{"formula": "Zr₃Cu₄Ge₂", "sg": "P6̄2m, #189", "case": "(112̄0) face", "xc": "DFT-r2SCAN", "remark": "on the Zr2Cu side of (11−20), with the saddle 0.63 eV below the gas", "ΔE‡_diss from NH₃(g) (r²SCAN) [eV]": 0.00}
{"formula": "CdIn₂GeAs₄", "sg": "I4̄, #82", "case": "(102) face", "xc": "DFT-r2SCAN", "remark": "on the first side of (102), with the saddle 0.19 eV below the gas", "ΔE‡_diss from NH₃(g) (r²SCAN) [eV]": 0.00}
{"formula": "La₃Sn", "sg": "Pm3̄m, #221", "case": "(111) face", "xc": "DFT-r2SCAN", "remark": "on (111), next to La", "ΔE‡_diss from NH₃(g) (r²SCAN) [eV]": 0.20, "r²SCAN barrier height ΔE‡ for dissociating adsorbed NH₃ [eV]": 0.89, "r2SCAN transition-state energy for NH₃ dissociation [eV]": 0.203, "r2SCAN dissociative adsorption energy of NH₃ (adjacent fragments) [eV]": -2.22}
{"formula": "ScSnO", "sg": "P4/nmm, #129", "case": "(102) face", "xc": "DFT-r2SCAN", "remark": "on (102), with the saddle 0.03 eV below the gas", "ΔE‡_diss from NH₃(g) (r²SCAN) [eV]": 0.00}
{"formula": "C40 titanium disilicide", "case": "(112̄1) face", "xc": "DFT-r2SCAN", "remark": "on (11−21), with the saddle 0.16 eV below the gas", "ΔE‡_diss from NH₃(g) (r²SCAN) [eV]": 0.00}
{"formula": "Ga₂Ti₇O₆", "sg": "C2/m, #12", "case": "(201̄) face", "xc": "DFT-r2SCAN", "remark": "on the O side of (20−1), with the saddle 0.49 eV below the gas", "ΔE‡_diss from NH₃(g) (r²SCAN) [eV]": 0.00}
{"formula": "HfTiC2", "sg": "R-3m", "case": "(10-14) surface", "xc": "DFT-r2SCAN", "remark": "on (10−14), with the saddle 0.03 eV below the gas", "ΔE‡_diss from NH₃(g) (r²SCAN) [eV]": 0.00}
{"formula": "Sc4SeS2", "sg": "R-3m", "case": "(0001) surface", "xc": "DFT-r2SCAN", "remark": "on (0001), with the saddle 0.39 eV below the gas", "ΔE‡_diss from NH₃(g) (r²SCAN) [eV]": 0.00}
{"formula": "ScCoSn", "sg": "Pnma", "case": "(101) surface", "xc": "DFT-r2SCAN", "remark": "on (101), with the saddle 0.48 eV below the gas", "ΔE‡_diss from NH₃(g) (r²SCAN) [eV]": 0.00}
{"formula": "Gd₃HgC", "sg": "Pm3̄m, #221", "case": "(100) face", "xc": "DFT-r2SCAN", "remark": "on the Gd2C side of (100), with the saddle 0.11 eV below the gas", "ΔE‡_diss from NH₃(g) (r²SCAN) [eV]": 0.00}
{"formula": "CaLaNi₂Si₂", "sg": "P3̄m1, #164", "case": "(101̄2) face", "xc": "DFT-r2SCAN", "remark": "on (10−12), with the saddle 0.14 eV below the gas", "ΔE‡_diss from NH₃(g) (r²SCAN) [eV]": 0.00}
{"formula": "Th₅Pb₄", "sg": "P6₃/mcm, #193", "case": "(101̄0) face", "xc": "DFT-r2SCAN", "remark": "on (10−10), with the saddle 0.15 eV below the gas", "ΔE‡_diss from NH₃(g) (r²SCAN) [eV]": 0.00}
{"formula": "Ti₈C₄O₃", "sg": "R3̄m, #166", "case": "(011̄2) face", "xc": "DFT-r2SCAN", "remark": "on the Ti4C2O side of (01−12), with the saddle 0.14 eV below the gas", "ΔE‡_diss from NH₃(g) (r²SCAN) [eV]": 0.00}
{"formula": "Er₇Ni₂Te₂", "sg": "Imm2, #44", "case": "(011) face", "xc": "DFT-r2SCAN", "remark": "on the first side of (011), with the saddle 0.38 eV below the gas", "ΔE‡_diss from NH₃(g) (r²SCAN) [eV]": 0.00}
{"formula": "LaAu", "sg": "Cmcm", "case": "(010) surface", "xc": "DFT-r2SCAN", "remark": "on (010), with the saddle 0.04 eV below the gas", "ΔE‡_diss from NH₃(g) (r²SCAN) [eV]": 0.00}
{"formula": "La₄Sb₂O", "sg": "I4/mmm, #139", "case": "(112) face", "xc": "DFT-r2SCAN", "remark": "on (112), with the saddle 0.21 eV below the gas", "ΔE‡_diss from NH₃(g) (r²SCAN) [eV]": 0.00}
{"formula": "Hf₄BN₂", "sg": "C2/m, #12", "case": "(311̄) face", "xc": "DFT-r2SCAN", "remark": "on (31−1), with the saddle 0.40 eV below the gas", "ΔE‡_diss from NH₃(g) (r²SCAN) [eV]": 0.00}
{"formula": "LaCoGe₂", "sg": "Cmcm, #63", "case": "(131) face", "xc": "DFT-r2SCAN", "remark": "on (131), with the saddle 0.10 eV below the gas", "ΔE‡_diss from NH₃(g) (r²SCAN) [eV]": 0.00}
{"formula": "Hf₄Co₇Ge₆", "sg": "Im3̄m, #229", "case": "(211) face", "xc": "DFT-r2SCAN", "remark": "on (211), with the saddle 0.75 eV below the gas", "ΔE‡_diss from NH₃(g) (r²SCAN) [eV]": 0.00}
{"formula": "antiperovskite Ca3SnO", "sg": "Pm-3m", "case": "(110) surface", "xc": "DFT-r2SCAN", "remark": "on (110), with the saddle 0.36 eV below the gas", "ΔE‡_diss from NH₃(g) (r²SCAN) [eV]": 0.00}
{"formula": "ThHg2", "sg": "P63/mmc", "case": "(10-12) surface", "xc": "DFT-r2SCAN", "remark": "on (10−12), with the saddle 0.26 eV below the gas", "ΔE‡_diss from NH₃(g) (r²SCAN) [eV]": 0.00}
{"formula": "Hf3Cu4Ge2", "sg": "P-62m", "case": "(11-21) surface", "xc": "DFT-r2SCAN", "remark": "on the Cu side of (11−21), with the saddle 0.73 eV below the gas", "ΔE‡_diss from NH₃(g) (r²SCAN) [eV]": 0.00}
{"formula": "ThMgPb", "sg": "I4/mmm", "case": "(112) surface", "xc": "DFT-r2SCAN", "remark": "on (112), with the saddle 0.07 eV below the gas", "ΔE‡_diss from NH₃(g) (r²SCAN) [eV]": 0.00}
{"formula": "Au₄Tl₃Sn₄", "sg": "Immm, #71", "case": "(011) face", "xc": "DFT-r2SCAN", "remark": "on (011), next to Sn", "ΔE‡_diss from NH₃(g) (r²SCAN) [eV]": 1.51, "r²SCAN barrier height ΔE‡ for dissociating adsorbed NH₃ [eV]": 1.90, "r2SCAN transition-state energy for NH₃ dissociation [eV]": 1.507, "r2SCAN dissociative adsorption energy of NH₃ (adjacent fragments) [eV]": 0.90}